Relaxed structures from a DFT study of one Pb atom on free-standing monolayer 1H-MoS2 with O in place of both S atoms of one column

They can include metastable forms and reference structures, such as a clean host or a free molecule. Learned potentials proposed many of the starting structures, and made any amorphous part.

A slab (Mo27O2PbS52), relaxed in r2SCAN+rVV10:
82
Lattice="14.2758 8.2421 0 -14.2758 8.2421 0 0 0 17" pbc="T T F"
S -1.576 2.702 5.962
S 1.565 2.702 5.962
S -4.76 2.755 5.978
S 4.749 2.755 5.978
S -9.542 5.516 5.978
S -6.356 5.508 5.981
S -3.175 5.484 5.982
S -0.005 5.482 5.978
S 3.164 5.484 5.982
S 6.346 5.508 5.981
S 9.532 5.516 5.978
S -1.591 8.245 5.981
S 1.581 8.245 5.981
S -11.165 8.266 5.963
S -7.955 8.26 5.982
S -4.764 8.252 5.985
S 4.753 8.252 5.985
S 7.945 8.26 5.982
S 11.154 8.266 5.962
S -6.344 11.003 5.981
S -3.162 11.012 5.982
S -0.005 11.005 5.978
S 3.151 11.012 5.982
S 6.333 11.003 5.981
S -1.551 13.788 5.962
S 1.541 13.788 5.962
O -0.005 0.01 6.39
Mo -1.497 0.871 7.506
Mo 1.486 0.871 7.507
Mo -3.165 3.642 7.531
Mo -0.005 3.63 7.525
Mo 3.154 3.642 7.531
Mo -6.352 3.674 7.536
Mo 6.342 3.674 7.536
Mo -11.146 6.442 7.525
Mo -7.951 6.427 7.535
Mo -4.763 6.414 7.537
Mo -1.589 6.404 7.535
Mo 1.579 6.404 7.535
Mo 4.752 6.414 7.537
Mo 7.941 6.427 7.535
Mo 11.136 6.442 7.525
Mo -9.556 9.172 7.531
Mo -6.357 9.17 7.537
Mo -3.172 9.173 7.537
Mo -0.005 9.166 7.536
Mo 3.162 9.172 7.537
Mo 6.346 9.17 7.537
Mo 9.546 9.172 7.531
Mo -4.751 11.925 7.535
Mo -1.571 11.942 7.531
Mo 1.56 11.942 7.531
Mo 4.741 11.925 7.535
Mo -0.005 14.772 7.506
O -0.005 0.01 8.729
S -1.564 2.676 9.086
S 1.553 2.676 9.086
S -4.759 2.754 9.092
S 4.748 2.754 9.092
S -9.55 5.521 9.086
S -6.357 5.508 9.09
S -3.171 5.481 9.088
S -0.005 5.472 9.086
S 3.161 5.481 9.088
S 6.347 5.508 9.09
S 9.54 5.521 9.086
S -1.59 8.244 9.09
S 1.58 8.244 9.09
S -11.193 8.269 9.086
S -7.96 8.259 9.088
S -4.764 8.252 9.09
S 4.753 8.252 9.09
S 7.95 8.259 9.088
S 11.183 8.269 9.086
S -6.344 11.004 9.09
S -3.16 11.017 9.088
S -0.005 11.005 9.092
S 3.149 11.017 9.088
S 6.333 11.004 9.09
S -1.535 13.812 9.086
S 1.524 13.812 9.086
Pb -0.009 0.009 11.038

A slab (Mo27O2PbS52), relaxed in r2SCAN+rVV10:
82
Lattice="14.2758 8.2421 0 -14.2758 8.2421 0 0 0 17" pbc="T T F"
S -1.572 2.67 5.835
S 1.569 2.672 5.837
S 4.75 2.742 5.822
S -6.355 5.49 5.822
S -3.172 5.478 5.817
S -0.002 5.476 5.818
S 3.17 5.478 5.817
S 6.352 5.491 5.823
S -11.174 8.243 5.819
S -7.958 8.242 5.823
S -4.763 8.238 5.822
S -1.588 8.232 5.822
S 1.585 8.232 5.822
S 4.76 8.238 5.823
S 7.955 8.242 5.823
S 11.171 8.243 5.82
S -6.342 10.986 5.821
S -3.159 10.998 5.821
S -0.002 10.991 5.817
S 3.156 10.997 5.82
S 6.34 10.986 5.82
S 9.524 10.984 5.822
S -4.739 13.74 5.819
S 4.736 13.739 5.818
S -1.541 13.776 5.821
S 1.538 13.776 5.821
O -0.002 16.457 6.199
Mo -0.004 3.637 7.369
Mo -3.173 3.656 7.372
Mo 3.172 3.657 7.373
Mo -7.95 6.408 7.374
Mo -4.76 6.4 7.375
Mo -1.594 6.393 7.374
Mo 1.592 6.393 7.374
Mo 4.758 6.401 7.376
Mo 7.947 6.408 7.375
Mo -12.816 9.048 7.369
Mo 12.813 9.05 7.37
Mo -9.557 9.151 7.378
Mo -6.356 9.154 7.374
Mo -3.17 9.16 7.374
Mo -0.002 9.156 7.374
Mo 3.167 9.16 7.374
Mo 6.353 9.154 7.374
Mo 9.554 9.151 7.378
Mo -7.93 11.897 7.376
Mo -4.749 11.907 7.374
Mo -1.569 11.922 7.374
Mo 1.566 11.922 7.374
Mo 4.746 11.907 7.374
Mo 7.927 11.897 7.375
Mo -3.145 14.658 7.375
Mo 3.142 14.658 7.374
Mo -0.001 14.769 7.376
O -0.001 16.454 8.552
S -1.559 2.653 8.937
S 1.558 2.653 8.933
S -6.357 5.491 8.927
S -3.178 5.483 8.934
S -0.002 5.473 8.925
S 3.176 5.483 8.935
S 6.354 5.491 8.928
S -11.177 8.241 8.927
S -7.956 8.24 8.926
S -4.763 8.241 8.926
S -1.589 8.233 8.927
S 1.586 8.233 8.927
S 4.76 8.241 8.926
S 7.953 8.24 8.927
S 11.174 8.241 8.928
S -9.524 10.982 8.928
S -6.341 10.985 8.929
S -3.159 10.997 8.927
S -0.001 10.991 8.93
S 3.156 10.998 8.927
S 6.338 10.986 8.928
S 9.522 10.982 8.927
S -4.739 13.739 8.929
S 4.736 13.739 8.929
S -1.541 13.775 8.929
S 1.539 13.775 8.928
Pb 0.02 2.438 11.183
